First-principles data

r²SCAN+rVV10 gives t-PbZr0.5Ti0.5O3(001) (space group P4mm) between Ir-terminated IrAl(001) electrodes in short circuit (17 cation planes thick, ending in PbO, ordered alloy, CsCl-type IrAl strained to fit the film, abrupt single-domain model, planes counted from the interface that the polarization points away from) (remark: not checked against measurements; the electrode is strained by up to 5.7%) a density of states at the Fermi level in cation plane 7 of 3e-05 per eV per cation, a density of states at the Fermi level in cation plane 8 of 1e-06 per eV per cation, a density of states at the Fermi level in cation plane 9 of 2.5e-06 per eV per cation, a density of states at the Fermi level in cation plane 10 of 1.4e-06 per eV per cation, a density of states at the Fermi level in cation plane 11 of 9.2e-07 per eV per cation and a density of states at the Fermi level in cation plane 12 of 2.5e-05 per eV per cation. binary-encounter-Bethe (BEB) theory on G0W0 levels//ωB97X-D3(BJ) predicts that gaseous MnS2 (name: manganese disulfide) (remark: not checked against measurements; spin-contaminated) has a total electron-impact ionization cross section at 10 eV of 0.0773 Å², a total electron-impact ionization cross section at 12 eV of 1.05 Å², a total electron-impact ionization cross section at 15 eV of 3.07 Å², a total electron-impact ionization cross section at 20 eV of 5.76 Å², a total electron-impact ionization cross section at 30 eV of 9.10 Å² and a total electron-impact ionization cross section at 50 eV of 11.3 Å². r²SCAN with semicore states gives a Ga atom (bonded to 4 O at 1.85 to 1.86 Å) in amorphous In-Ga-O with In:Ga = 1:2 (sample 6, generated by quenching, no defect introduced) (remark: such values missed their lab check; a learned potential made the glass; the sign means little, as η is near 1) a quadrupole coupling C_Q of ⁷¹Ga of -13.4 MHz. binary-encounter-Bethe (BEB) theory on G0W0 levels//ωB97X-D3(BJ) gives gaseous Pt(CO)3(NMe3) (name: tricarbonyl(trimethylamine)platinum) (remark: not checked against measurements) an electron-impact ionization rate coefficient (Maxwellian electrons, kT = 2 eV) of 1e-15 m³/s, an electron-impact ionization rate coefficient (Maxwellian electrons, kT = 3 eV) of 6.7e-15 m³/s, an electron-impact ionization rate coefficient (Maxwellian electrons, kT = 5 eV) of 3.8e-14 m³/s and an electron-impact ionization rate coefficient (Maxwellian electrons, kT = 10 eV) of 1.9e-13 m³/s. r²SCAN predicts that a defect pair of an interstitial C atom and a Si-site vacancy (C_i–V_Si) in orthorhombic TiSi2 [Cmcm, no. 63] (vacancy on the 4c Si site whose nearest neighbor is Si at 2.51 Å, in a hole beside the vacant site) has a relaxation volume (216-site supercell) of 4.0 Å³, a distance from the defect atom to the nearest Si atom of 1.82 Å, a distance from the C defect atom to the center of the vacant site of 2.10 Å and a Bader charge of the C defect atom of -2.41 e. LAK on r²SCAN geometries predicts that a Zn atom (neighbours O at 1.89, 1.98 and 1.99 Å; nearest metal Zn at 2.72 Å; 2.09 Å from the defect) at an O vacancy (charge +2; the missing O was bonded to 1 Ga and 3 Zn; nearest metals Zn at 2.1 Å, Ga at 2.3 Å, Zn at 2.5 Å, Zn at 2.7 Å and Zn at 2.9 Å) in amorphous Ga-Zn oxide (Ga:Zn = 1:2) (remark: such values missed their lab check; a learned potential made the glass; includes a lasting rearrangement of the glass) has a quadrupole coupling C_Q of ⁶⁷Zn of 39.8 MHz and a field-gradient asymmetry η of 0.58. RPBE predicts that diffusion of the Si self-interstitial in bulk B20 CoSi (remark: the same calculation in r2SCAN missed its lab check; the defect's lowest form includes an antisite, and might come apart) has a migration barrier of 0.69 eV. HSE predicts that Tc on the Ti site (TcTi) in tetragonal TiSrO3 [I4/mcm, no. 140] (total spin moment of 3 μB in the 0 charge state and 2 μB in the -1 charge state) (remark: depends on the cell's size; may include a distortion of the host itself; from an extrapolated curve; such barriers missed their lab check, and real ones can be far lower) has a Marcus capture barrier (electron capture at charge 0) of 0.12 eV. PBEsol ΔSCF on r²SCAN+rVV10 geometries predicts that a surface Zr atom (bonded to 6 O, and to S of the adsorbate; 1.3 Å below the adsorbate-free surface's top heavy atom) beside reacted BuSH (split into C4H9S (on Zr) and H (on O)) on bare (-111) surface of monoclinic ZrO2 (coverage = 0.75/nm2) (remark: its lab check passed, but had no case like this; other products may be lower; less sure for a transition metal in a compound) has a core-level Zr 3d5/2 binding-energy shift (relative to the substrate's own line) of -0.24 eV. r²SCAN+rVV10 predicts that a free-standing (001) slab of tetragonal (P42/nmc) HfO2 with 2 cation layers (orientation given for a 3.6 × 3.6 × 5.2 Å bulk cell, each surface carrying 2 adsorbed H2O per 25 Å²) (remark: not checked against measurements; it may have no barrier to the lower form; sensitive to the arrangement of H; only metastable) has a magnitude of the difference between its faces' vacuum levels of 0.49 eV. HSE06 on r²SCAN geometries gives an O atom (bonded to 1 In and 2 Ga; 3.57 Å from the defect) at an O vacancy (charge 0; the missing O was bonded to 1 In and 2 Ga; nearest metals Ga at 1.3 Å, In at 1.9 Å, Ga at 2.0 Å, Zn at 3.3 Å and Ga at 3.4 Å) in non-crystalline In–Ga–Zn oxide with [In]:[Ga]:[Zn] = 1:4:1 (remark: such values missed their lab check; a learned potential made the glass) a quadrupole coupling C_Q of ¹⁷O of 5.40 MHz. r²SCAN gives interstitial Sb in amorphous W50Si20N30 (inserted into the largest voids, then relaxed, average over sites) (remark: a learned potential made the glass) a Bader charge of Sb (at rest) of -0.11 e, a Bader volume of Sb (at rest) of 20.9 Å³, a magnetic moment of Sb (at rest) of 0 μB and a distance from Sb to its nearest atom (at rest) of 2.58 Å. detailed balance with unit sticking on rev-vdW-DF2 gives adsorbed AlH3(N(CH3)3) on Pt(111) (remark: this method missed its lab check on binding energies) a log10 of the desorption rate constant in s⁻¹ (200 °C) of 10.4, a log10 of the desorption rate constant in s⁻¹ (300 °C) of 11.3 and a log10 of the desorption rate constant in s⁻¹ (400 °C) of 11.8. RPBE//rev-vdW-DF2 gives the reaction Ru(acac)2(CO)2* → Ru(acac)(CO)2* + acac* on Ru(10-15) precovered with 1.2 acac per nm² (1.69 nm² cell, acac: acetylacetonate) (remark: DFT didn't follow the whole path; the reactant is unbound in this method, so this means little; the top lies below the separated reactants or products) an activation barrier from the adsorbed reactant of -0.33 eV. RPBE//rev-vdW-DF2 predicts that NH2NH on C6H6/Mo(110) at a precoverage of 1.7 C6H6/nm² (1.75 nm² surface supercell) (remark: the same calculation in rev-vdW-DF2 missed its lab check on clean surfaces) has a formation energy (against NH3(g) and H2(g)) of 0.98 eV. PBEsol ΔSCF on r²SCAN+rVV10 geometries gives a Ru atom (bonded to 6 C, and to 4 W of the surface) of intact adsorbed RuCp2 on clean W(110) (coverage = 0.88/nm2) (remark: its lab check passed, but had no case like this; partly dissociated, with a bond stretched by over 18%; its calibration, in a metal, may not carry over; less sure for a transition metal in a compound) a core-level Ru 3d5/2 binding energy (from the Fermi level, calibrated to one measured line) of 279.79 eV. GGA-PBEsol gives magnesium substituted for silicon at the (114)[1-10] symmetrical tilt grain boundary in C11b-structured WSi2 (0.82 nm² per solute atom) (remark: not checked against measurements) a Rice-Wang change in the work of separation per solute atom (negative if embrittling) (solute at its most stable site on either fracture surface) of -0.98 eV. HSE06-D3(BJ)//r²SCAN+rVV10 with a ωB97M-V cluster correction predicts that the etch step F2(g) → 2 F (together on the site's own Ge), with the surface's Ge-Ge (the named bond) and Ge-F parted, and Ge-F formed (the first reaction of F2 near the Ge-Ge back bond of (*Ge)(*GeH)2GeF) on slab of Ge(110) whose top-layer atoms are each capped with one H (1.36 nm² supercell) (remark: not checked against measurements) has a reaction energy (from the separated reactants to the product) of -6.19 eV. r²SCAN predicts that a Ga atom (bonded to 4 O; 2.99 Å from the defect) at an O vacancy (charge +2; the missing O was bonded to 1 In and 2 Ga; nearest metals Ga at 2.0 Å, In at 2.1 Å, In at 2.8 Å, Ga at 3.0 Å and Ga at 3.1 Å) in amorphous InGaZnO4 cooled from the melt at 270 K/ps (remark: not checked against measurements; a learned potential made the glass; without the cell's charged background, about 0.2 eV higher per unit of positive charge; with the core hole its sign may differ) has an initial-state Ga 1s binding-energy shift (relative to its element's mean in the defect-free film) of 0.62 eV and an initial-state Ga 1s binding-energy shift (relative to the same atom without the defect) of 0.37 eV. transition-state theory on rev-vdW-DF2//r²SCAN+rVV10 gives the reaction Si-H* + Cu(acac)2 → Si-Cu(acac)* + Hacac (ligand exchange on a hydrogen-ended surface) on silicon (100)-(2×1) surface, dimer dangling bonds each saturated by one H (surface cell area 1.18 nm²) (remark: not checked against measurements; crowded by its periodic images) a log10 of the rate constant of crossing the barrier in s⁻¹ (from the adsorbed state, 100 °C) of -1.0, a log10 of the rate constant of crossing the barrier in s⁻¹ (from the adsorbed state, 200 °C) of 1.9, a log10 of the rate constant of crossing the barrier in s⁻¹ (from the adsorbed state, 300 °C) of 3.9 and a log10 of the rate constant of crossing the barrier in s⁻¹ (from the adsorbed state, 400 °C) of 5.2. ωB97M-V//r²SCAN+rVV10 gives the reaction N-H* + HfI4 → N-HfI3* + HI (first ligand exchange) on NH2/NH-terminated β-Si3N4(0001) (6.0 NH2 nm⁻², 6.0 NH nm⁻²) (surface cell area 1.50 nm²) (remark: r2SCAN+rVV10 missed its lab check on barriers; a lower path may exist) an activation barrier (from the adsorbed state) of 0.57 eV. binary-encounter-Bethe (BEB) theory on G0W0 levels//ωB97X-D3(BJ) gives gaseous Sc(vinyl)3 (name: trivinylscandium) (remark: not checked against measurements) a peak total electron-impact ionization cross section of 20.2 Å² and an electron energy at the peak of the ionization cross section of 70 eV. HSE predicts that a defect pair of Sc on the Hf site and an O-site vacancy (ScHf–VO) in ZrHfO4 [Pc, no. 7] (O site, 2 Hf + 1 Zr neighbours at a mean 2.11 Å, net moment 1 μB at charge +2 and 0 μB at charge +1) (remark: the host also self-traps holes; such barriers missed their lab check, and real ones can be far lower) has a classical capture barrier from the configuration-coordinate curves (hole capture at charge +1) of 0.12 eV. rev-vdW-DF2 predicts that the band of the bend of OH bonded to two Al (mixed with the bend of CH bonded to two C and Ru; the highest in wavenumber of 3 such; one mode per cell) at the reacting site after the step Ru(chd)(CO)3 → Ru(chd)(CO)2* + CO (chd = 1,3-cyclohexadiene) on hydroxylated α-Al2O3(0001) surface with 15.3 bridging OH groups per nm² (1.4 nm² supercell) (remark: such values missed their lab check in r2SCAN+rVV10; the product may have lower forms) has a harmonic wavenumber of 919 cm-1. rev-vdW-DF2 predicts that an ordered monolayer of the thiol C18H38S (R-SH → RS* + H*, R = octadecyl, H* on a surface anion) on bare rutile GeO2(110) (remark: not checked against measurements; sensitive to the slab's thickness; a small difference, which magnifies errors; at one density or more, not every molecule is bonded to the surface; at one density or more, protons moved, so the layer isn't quite the equation's product) has a reaction energy per added molecule (on going from 3.74 to 4.20 per nm², negative if favourable) of -1.1 eV. r²SCAN gives an O atom (bonded to 2 Ga and 1 Zn; 2.91 Å from the defect) at an O vacancy holding one H (charge -1; as H on metal; the missing O was bonded to 1 Ga and 3 Zn; nearest metals Zn at 1.5 Å, Ga at 1.7 Å, Zn at 2.0 Å, Zn at 2.3 Å and Ga at 3.5 Å) in non-crystalline In–Ga–Zn oxide with [In]:[Ga]:[Zn] = 1:3:6 (remark: not checked against measurements; a learned potential made the glass; metals trap two of the electrons, and in HSE06 such forms are almost never as stable as charge +1; without the cell's charged background, about 0.2 eV higher per unit of positive charge; with the core hole its sign may differ) an initial-state O 1s binding-energy shift (relative to its element's mean in the defect-free film) of -0.07 eV and an initial-state O 1s binding-energy shift (relative to the same atom without the defect) of -0.18 eV. LAK on r²SCAN geometries gives W_Ge-doped rutile-type GeO2 (P42/mnm) at 4.17% Ge-site occupancy (1.5×10^21 cm^-3) (periodic array of neutral dopants, undoped r2SCAN lattice, site symmetry mmm, no SOC) (remark: not checked against measurements; another form is close in energy, and other methods may prefer it) a shift of the valence band edge on doping (aligned at the host's cores) of -0.021 eV, a spectral weight kept by the valence band edge of 99 %, a share of the valence band edge on W of 0.1 %, a spin splitting of the valence band edge (minority minus majority) of 0.011 eV, a shift of the conduction band edge on doping (aligned at the host's cores) of 0.180 eV and a spectral weight kept by the conduction band edge of 95 %. HSE predicts that the Si_2Ge≡Ge• dangling bond with added Cl, near the SiO2/relaxed Si0.5Ge0.5(001) interface (Si0.5Ge0.5 side of interface 1, d = 0.9 Å) (remark: one site in one model; the site was built around H, so may be tight; a lower structure may be missing; not checked against measurements) has a passivation reaction energy (negative if exothermic) exchanging atoms with Cl2 molecules (Fermi level at mid-gap of Si0.5Ge0.5) of -1.88 eV and a passivation reaction energy (negative if exothermic) from HCl, releasing 1/2 H2 (Fermi level at mid-gap of Si0.5Ge0.5) of -0.90 eV. DD-PBE0 on HSE06 geometries predicts that a defect pair of Al on the Ga site and B on the Ga site (AlGa–BGa) in GaN (net charge +1, electron spin 1/2, roughly Cs local symmetry) has a net spin on all the Al atoms of 0.00 electrons, a net spin on all the B atoms of 0.00 electrons, a net spin on all the Ga atoms of -0.01 electrons and a net spin on all the N atoms of 1.00 electrons. r²SCAN+rVV10 predicts that Zn2SiO4 (amorphous) (remark: a learned potential made the glass) has a density of 4.56 g/cm³. LC-ωPBE-D3(BJ)/SMD//B3LYP-D4 with no outer waters predicts that the aqueous conversion of [TiO(C4H6O5)(H2O)4]²⁺ (distorted octahedral, singlet, ligand bound by 1 carboxyl O, protonated at alcohol O and carboxyl O ×2) to [Ti(C4H5O5)(OH)(H2O)4]²⁺ (octahedral, singlet, ligand bound by 1 alcohol O, protonated at carboxyl O ×2) (balanced by liquid water; ligand, in any protonation state: L-malate) (remark: not checked against measurements) has a standard Gibbs energy change at 25 °C of -8.5 kJ/mol. r²SCAN+rVV10 gives Pt_6 cluster on monolayer MoSe2 (lowest-energy flat-lying configuration) a shortest Pt-Pt distance within the cluster of 2.49 Å, a shortest distance to a surface Se atom of 2.37 Å, a net Bader charge on the cluster of -0.33 e, a net Hirshfeld spin moment on the cluster of 0.1 μB and an adhesion energy against the free cluster frozen in this shape (positive if bound) of 4.05 eV.